First-principles data

Compound & Symmetry & System & Method & Result \\
\hline
vanadium digermanide & P6$_2$22, #180 & (11$\bar{2}$1)-oriented surface & PBEsol & γ$_{surf}$ 1.47 J/m2 \\
calcite-type titanium(III) borate & R$\bar{3}$c, #167 & - & r2SCAN+rVV10 & modulus of rigidity (G) 79 GPa; Young modulus 209 GPa \\
Ti5Sb3N & P63/mcm & - & r2SCAN & V/N 16.7 Å3/atom \\
Rh$_3$Sc & Pm$\bar{3}$m, #221 & (111)-oriented surface & RPA, on RPBE's structures & CO adsorption energy E$_{ads}$ calculated within the random-phase approximation (RPA) -1.86 eV \\
MnW$_3$B$_4$ & Pmm2, #25 & (110)-oriented surface & r2SCAN & γ$_{surf}$ 2.63 J/m2 \\
Zn2TaN3 & Cmc21 & - & r2SCAN & crystallographic density D$_x$ 7.78 g/cc; energy of cohesion 4.90 eV/atom \\
MoLiSbO$_6$ & Pna2$_1$, #33 & - & HSE06 & calculated direct band gap 3.90 eV \\
ordered Mg$_{0.2}$Zn$_{0.8}$Te & P3m1, #156 & (10$\bar{1}$0)-oriented surface & band alignment in G0W0 (on r2SCAN's bands) & G0W0 ionization potential of the most stable surface 6.34 eV; depth of the G0W0 quasiparticle conduction band edge below the vacuum level 3.70 eV \\